First-principles data

Q: What does rev-vdW-DF2 give for P in place of one Si atom in the top plane of the Si-terminated MnP-type RhSi(011) surface (axes chosen so that b < a < c)?
A: The z(P) − z(top atoms of clean surface) is 0.13 angstrom, the distance of P from the ideal lattice position is 0.13 angstrom, the d_min(P–Rh) is 2.37 angstrom, the d_min(P–Si) is 2.56 angstrom, the AIM atomic charge q_P is -0.06 e and the maximum atomic displacement d_max in the host is 0.10 angstrom.

Task: estimate the r²SCAN + Landauer transport result for the [111] asymmetric tilt GB, 33.3°, (-1 7 -6)/(-2 3 -1), in fcc Rh (remark: this method missed its lab check).
Answer: area-normalized resistance 0.484 fΩ m², ⟨R⟩, average electron reflection probability 52.9 % and conductance per area from the Landauer formula 1.092 ×10¹⁵ S/m²

Q: What does harmonic transition-state theory on RPBE//rev-vdW-DF2 give for Hf(NH)Cl3* → HfNCl3* + H* on Hf/N-terminated HfN(100) (remark: the program warned about an electronic state)?
A: The log10(kf/s⁻¹) at 200 °C is -5.7, the log10(kf/s⁻¹) at 300 °C is -2.5, the log10(kf/s⁻¹) at 400 °C is -0.2 and the log10 of the site-normalized backward rate constant in s⁻¹ at unit coverages, 300 °C is -1.2.

Q: What does hybrid DFT (HSE06) give for As_i in zinc-blende ZnSe (remark: a lower state may be missing; a further charge may be stable; this method missed its lab check)?
A: The q_min (lowest stable charge state) is -1 e.